DFT results

Task: estimate the HSE06 result for ordered W<sub>0.375</sub>Mo<sub>0.625</sub> (#99) (remark: doubtful).
Answer: DOS near E<sub>F</sub> (about ±0.2 eV) 0.400 states/eV per atom

Task: estimate the PBEsol result for Ti6CN5 (P-31m) (remark: without LO-TO splitting).
Answer: highest optical phonon frequency at Γ 735 cm⁻¹

Task: estimate the HSEsol result for Al<sub>2</sub>Co<sub>3</sub>Fe (#123).
Answer: net magnetic moment μ 0.92 Bohr magnetons per atom

Q: What does LDA give for Sn<sub>3</sub>SeS<sub>5</sub> (#146)?
A: The lowest Γ-point phonon frequency excluding acoustic modes (imaginary reported as negative) is 71.59 cm⁻¹.

Task: estimate the HSE06 result for AlAgB<sub>4</sub> (#71).
Answer: calculated energy band gap 0.00 eV

Q: What does PBEsol give for Mg2Ni3Si (R-3m)?
A: The volume per atom is 12.9 A^3/atom.

Task: estimate the r2SCAN+SOC result for In4NP2Sb (P3m1).
Answer: DOS near E<sub>F</sub> (about ±0.2 eV) 0.084 states/eV per atom

Q: What does r2SCAN give for Ag2ZnIn (I-4m2)?
A: The volume per atom is 17.8 A^3/atom.

Q: What does rVV10 give for WTaSe<sub>3</sub>Te (#156) (strained +1.5% in shear between [0001] and [1-100])?
A: The lowest Γ-point phonon frequency excluding acoustic modes (imaginary reported as negative) is 17.75 cm⁻¹.

Task: estimate the vdW-DF2 result for Y6InAgZn4 (I4/mmm).
Answer: DOS near E<sub>F</sub> (about ±0.4 eV) 0.934 states/eV per atom and mixing energy relative to Y<sub>3</sub>AgZn<sub>2</sub> and Y<sub>3</sub>InZn<sub>2</sub> in the P4/mmm structure 5.571 meV/atom

Task: estimate the MACE-MPA-0 (machine-learned potential) result for NaCaMgInBr6 (R3).
Answer: lowest Γ-point phonon frequency excluding acoustic modes (imaginary reported as negative) 40.98 cm⁻¹

Task: estimate the HSE06 result for NiCu3Ag2 (P-3m1) (+1% uniaxial strain along [0001]).
Answer: lowest Γ-point phonon frequency excluding acoustic modes (imaginary reported as negative) 42.59 cm⁻¹